Calculated properties

[r2SCAN on HSE06 geometries] HfO2 [Pca21], N on O's site next to N on O's site, charge -1, spin 1/2, on the O site with 3 Hf at a mean 2.10 Å and the O site with 4 Hf at a mean 2.18 Å, about C1 symmetry, nucleus: Hf with 6 O at 2.04 to 2.27 Å and 1 N at 2.17 Å, 2.17 Å from the atom with the most spin (remark: this charge is never the stable one; the electron may be partly the host's own): net unpaired spin inside the atomic Voronoi polyhedron = -0.007 electrons